Crystal	Symmetry	Case	Method	Result
C10H8Br2Fe	P21	at 2 GPa	r2SCAN+D3(BJ)	lowest zone-centre optic mode frequency (negative when imaginary) 41.77 cm-1
CoAu$_3$Sn$_4$	No. 164	-	MACE-MPA-0 (machine-learned potential)	lowest zone-centre optic mode frequency (negative when imaginary) 41.82 cm-1
Al6N4PAs	P3m1	on the lattice of Ga6N4PAs	HSE06 hybrid DFT	theoretical bandgap 0.00 eV
NaHg$_2$GaS$_4$	No. 121	+2.25% biaxial strain in the (001) plane, other dimensions held	DFT-LDA	hole effective mass (harmonic mean over directions) 0.278 m_e
ScAl$_6$GaN$_8$	No. 156	-	HSE06 hybrid DFT	theoretical bandgap 3.99 eV
Nb5WC3N3	P3m1	-0.75% biaxial strain in the (10-10) plane	r2SCAN meta-GGA	lattice parameter c 17.08 angstrom; density 9.212 g/cc; ⟨d$_{NN}$⟩ 2.200 angstrom; smallest first-neighbour distance of tungsten 2.165 angstrom; maximum first-shell bond length around tungsten 2.214 angstrom; strain component in the direction normal to (10$\bar{1}$0) 0.488 %
MnFe$_3$Si$_4$	No. 146	-	MACE-MPA-0 (machine-learned potential)	Hill shear modulus 122.1 GPa; VRH-averaged elastic modulus E 293.6 GPa; c$_{11}$ 323.3 GPa; c$_{12}$ 78.26 GPa; c$_{13}$ 83.19 GPa; c$_{33}$ 344.1 GPa
Sc4GeSe3	Cmmm	-	GGA-PBEsol	lowest zone-centre optic mode frequency (negative when imaginary) 92.07 cm-1
TaNbS	No. 99	-	HSE06+D3(BJ)	electronic density of states near the Fermi level (within about 0.2 eV) 0.394 states/eV per atom
C$_7$H$_3$F$_2$As	No. 11	at 4 GPa	HSE06+D3	maximum first-shell bond length around arsenic 1.651 angstrom; ΔV/V -21.98 %
BaAg$_2$Ge$_2$	No. 139	+1.6% uniaxial strain along [100]	GGA-PBEsol	electronic density of states near the Fermi level (within about 0.2 eV) 0.363 states/eV per atom; strain-induced change in total energy 1.512 meV/atom; tension-positive uniaxial stress 1.486 GPa
CB$_4$Cl$_6$O	No. 160	-	MS1	hole effective mass (harmonic mean over directions) 4.977 m_e